Calculated properties

KCdIrCl₆ in P312, trigonal by r2SCAN+rVV10 → mean Bader charge (K) 0.87 e, mean Bader charge (Cd) 1.20 e, mean Bader charge (Ir) 1.08 e, mean Bader charge (Cl) -0.53 e
Cs₂Mn₃Se₄ in Ibam, orthorhombic by r2SCAN+rVV10 → mean Bader charge (Cs) 0.79 e, mean Bader charge (Mn) 1.04 e, mean Bader charge (Se) -1.18 e
Cm2SCl4 in C2/c by r²SCAN → mean Bader charge (Cm) 2.03 e, mean Bader charge (S) -1.18 e, mean Bader charge (Cl) -0.72 e
C₁₀H₁₀N₂O₇S₂Zn₂ in C2/c, monoclinic by r2SCAN+rVV10 → mean Bader charge (N) -1.36 e, mean Bader charge (H) 0.22 e, mean Bader charge (Zn) 1.35 e, mean Bader charge (C) 0.20 e, mean Bader charge (O) -1.34 e, mean Bader charge (S) 2.62 e
Na3CoCl6 in P-1 by r2SCAN+U → mean Bader charge (Na) 0.89 e, mean Bader charge (Co) 1.49 e, mean Bader charge (Cl) -0.69 e
K₂Cu₃CoF₁₂ in P1̄, triclinic by r2SCAN+U → mean Bader charge (K) 0.92 e, mean Bader charge (Cu) 1.55 e, mean Bader charge (Co) 1.99 e, mean Bader charge (F) -0.71 e
Ca₃GaO in Pm3̄m, cubic by r²SCAN → mean Bader charge (Ca) 1.33 e, mean Bader charge (Ga) -2.42 e, mean Bader charge (O) -1.57 e
HfPd₁₂Sn₃ in P4/mmm, tetragonal by r²SCAN → mean Bader charge (Hf) 1.86 e, mean Bader charge (Pd) -0.37 e, mean Bader charge (Sn) 0.86 e